| Compound | Space group | Case | Functional | Remark | Result | expt. |
|---|---|---|---|---|---|---|
| Cd3Zn5S4Te4 | P3m1 | Sb substituting for Te (site 4 of 4), 1 in 12 | SevenNet-0 (machine-learned potential) | - | substitutional energy 0.89 eV | - |
| Lu2Si2O7 | P21/c | - | vdW-DF2 | doubtful: it includes the strain energy of another functional's geometry | E_form -3.47 eV atom⁻¹ | - |
| W5Ag2 (110) surface | C2/m | slab thickness = 4.4 Å | r²SCAN | - | E_vac − EF 4.39 eV | - |
| Pt2AuZn | P4/mmm | - | r²SCAN | - | volume 15.3 Å^3/atom | - |
| TiTaW2 | P4mm | - | r2SCAN+SOC | - | average DOS within approximately ±0.4 eV of the Fermi level 1.038 states/eV per atom | - |
| Hf5In (10-10) surface | P-62m | slab thickness = 14.1 Å | r2SCAN+D3(BJ) | - | average DOS within approximately ±0.2 eV of the Fermi level 0.941 states/eV per atom | - |
| CaLaRh2 | P4/mmm | neutral vacant La site, 32-atom supercell | GGA-PBEsol | - | average DOS within approximately ±0.4 eV of the Fermi level 0.518 states/eV per atom | - |
| Mg2Al2Se3Te2 | P-3m1 | - | r2SCAN+D3(BJ) | - | E_form -1.05 eV atom⁻¹ | - |
| Rb2HfF6 | P-3m1 | (11-20) surface, 12.2 Å film | DFT-LDA | doubtful: it includes the strain energy of another functional's geometry | surface formation energy 0.40 J/m2 | - |
| MgZn7S7Se | P3m1 | As dopant on a S site (site 6 of 7), 1/21 substitution | PET-OMat-S (machine-learned potential) | - | substitutional energy 2.25 eV | - |
| CaCuSn | P31m | neutral Ca vacancy, 27-atom cell | rev-vdW-DF2 | - | average DOS within approximately ±0.4 eV of the Fermi level 0.491 states/eV per atom | - |
| MnBiS2Br | C2/m | - | DFT-LDA | not the ground state | maximum site-projected spin moment 4.266 μ_B | - |
| stibnite Sb2S3 | Pnma | Ge dopant on a Sb site (3-fold site), 1/16 substitution | B3PW91 | doubtful | calculated largest spacing between adjacent energy levels near the Fermi level 1.226 eV | undoped Sb2S3 (antimonite, Pnma): band gap 1.7 eV |
| Cd3S2Te | P3m1 | neutral vacant S site (site 1 of 2), 24-atom host supercell, chemical potentials taken from the elemental phases | mBEEF | doubtful: it includes the strain energy of another functional's geometry | defect formation enthalpy ΔHf 2.81 eV | - |
| chalcopyrite CdSnSb2 (110) surface | - | slab thickness = 13.8 Å | DFT-LDA | - | conduction band minimum below the vacuum level 4.46 eV | - |
| Mg2MnI4Br2 | C2/m | - | r2SCAN+rVV10 | - | E_form -1.49 eV atom⁻¹ | - |